First-principles data

## tetragonal Cr5B3 in I4/mcm, [001], [100] shear strain component = +1.12%
r2SCAN meta-GGA results
DOS within ~0.4 eV of E_F: 0.748 states/eV per atom
E_strained − E_unstrained: 0.810 meV atom⁻¹
shearing stress: 2.553 GPa

## rhombohedral Nb2Ta2SiC2 in R3m, R3m configuration, 43% heteroatomic pairs
DFT (PBEsol) results
DOS within ~0.4 eV of E_F: 0.610 states/eV per atom

## tetragonal Ru2USi2 in I4/mmm
r2SCAN meta-GGA results
remark: not the ground state
DOS within ~0.4 eV of E_F: 0.810 states/eV per atom
largest atomic spin magnetic moment: 2.131 Bohr magnetons
observed: ordered moment 0.03 μB (for U, low temperature ordered moment)

## cubic PbNi3 in Pm-3m
DFT (PBEsol) results
DOS within ~0.4 eV of E_F: 0.930 states/eV per atom

## tetragonal Al3FeRu4 in P4/mmm
DFT (PBEsol) results
DOS within ~0.4 eV of E_F: 0.653 states/eV per atom
largest atomic spin magnetic moment: 2.442 Bohr magnetons

## orthorhombic MoSrO3
DFT-LDA results
DOS within ~0.4 eV of E_F: 0.374 states/eV per atom

## trigonal SnVTa2Se8 in P3m1, -1% uniaxial strain parallel to [11-20]
r²SCAN+rVV10 results
DOS within ~0.4 eV of E_F: 0.423 states/eV per atom
degree of spin polarisation around E_F: 31.81 %
largest atomic spin magnetic moment: 1.456 Bohr magnetons
E_strained − E_unstrained: 0.376 meV atom⁻¹
applied uniaxial stress (σ > 0 for tension): -1.002 GPa

## tetragonal Ga2Ir4Sr4SiGe in I4mm
DFT (PBEsol) results
DOS within ~0.4 eV of E_F: 0.486 states/eV per atom